Computed values

r²SCAN predicts that murchisite (Cr5S6) has a formation energy from the elements of -1.0 eV/atom.
r²SCAN+rVV10 gives BaZnAsH (space group P4/nmm) a maximum acousto-optical figure of merit n⁶p²/(ρv³) for longitudinal sound waves of 19.54 10⁻¹⁵ s³/kg, a maximum n⁷p²/(ρv) for Brillouin scattering of 612 10⁻⁹ m² s/kg, a mean refractive index change per unit pressure of 8.84 10⁻³ per GPa and a largest stress-optical coefficient of 22.69 per TPa.
HSE06, with r²SCAN's spin-orbit correction predicts that tetragonal ZnNaAs (space group P4/nmm, tetragonal) has a calculated photodiode band gap of 1.06 eV.
r²SCAN predicts that orthorhombic AuY2Si3 (space group Fmmm, orthorhombic) has a compression modulus of 109 GPa.
r²SCAN+U gives CuGa5O8 (space group F-43m) a phonon mean free path at 50% cumulative lattice thermal conductivity at room temperature (BTE, r2SCAN+U) of 45.1 nm and a four-phonon scattering fraction for heat-carrying modes at room temperature from the Boltzmann transport equation with r2SCAN+U of 11.0 %.
r²SCAN predicts that the (0001) surface plane of rhombohedral ZnPt3B (space group R-3m, rhombohedral) has a γ_surf of 1.3 J/m2.
r²SCAN with independent particles and HSE06's gap predicts that LaOSe (space group Cmce) has a spread of the absorption onset energy E_onset between polarisations of 1.38 eV, a high-frequency dielectric constant ε∞ in the independent-particle approximation of 6.56, a maximum theoretical power conversion efficiency (PCE) of a solar absorber layer 500 nm thick of 7.7 % and an absorption coefficient at 589 nm of 0.00 per μm.
r²SCAN+rVV10, against HSE06's band edges predicts that substitutional phosphorus on the sulfur site in monoclinic ZnCd2S3 (space group Cc, monoclinic) has an acceptor level position above Ev of 1.00 eV and a distance of the deepest charge transition level from the closer band edge of 1.00 eV.
r²SCAN+rVV10 gives aragonite-type lanthanum borate a maximum acousto-optical figure of merit n⁶p²/(ρv³) for longitudinal sound waves of 1.79 10⁻¹⁵ s³/kg, a maximum n⁷p²/(ρv) for Brillouin scattering of 85.0 10⁻⁹ m² s/kg, a mean refractive index change per unit pressure of 3.09 10⁻³ per GPa and a largest stress-optical coefficient of 5.76 per TPa.
HSE06 predicts that BaCa2Si3O9 (space group P-1) has a calculated band-gap energy of 6.6 eV.
G₀W₀@r²SCAN, before the exciton predicts that monoclinic barium tellurite (space group P2_1/m, monoclinic) has a calculated G0W0 band gap without excitonic effects of 4.78 eV.
an optimally tuned hybrid (PBE-based) gives chalcopyrite AgGaS2 (space group I-42d) a tuned fraction of short-range exact exchange of 27.3 % and a mean-square spread of the Wannier orbital chosen for optimal tuning of 2.11 Å².
r²SCAN gives trigonal PdNa2C2 (space group P-3m1, trigonal) a volumetric mass density of 3.27 g/cc, an E_compound − E_competing phases of 23 meV per atom and an atomization energy per atom of 4.33 eV/atom.
an optimally tuned hybrid with spin-orbit coupling predicts that tetragonal AlCdHgAgS4 (space group I-4, tetragonal) has a calculated band-gap energy of 2.5 eV.
r²SCAN predicts that the (103) surface plane of tetragonal tungsten digermanide (space group I4/mmm, tetragonal) has a γ_surf of 1.8 J/m2.
r²SCAN gives the (201) surface plane of tetragonal Ga2Nb3 (space group P4/mbm, tetragonal) a γ_surf of 2.3 J/m2.